Within HSE06, orthorhombic Ba2ZnBi2 (010) (space group Ibam, No. 72) (Ba-terminated, with Bi beneath, from the bulk band edges) is found to have an EA of 2.5 eV. cubic Cd4Te3Se (100) (space group P-43m, No. 215) (terminated by half a layer of Cd, with TeSe beneath, from the bulk band edges) was studied in r2SCAN+rVV10, where its EA equals 4.4 eV. cubic CaIn2O4 (100) (space group Fd-3m, No. 227) (terminated by half a layer of Ca, with 2 O beneath, from the bulk band edges) was studied in HSE06, where its EA equals 3.0 eV. monoclinic Y2Mo4O15 (100) (space group P21/c, No. 14) (terminated by half a layer of O, with O and MoO beneath, from the bulk band edges) was studied in HSE06, where its EA equals 4.7 eV.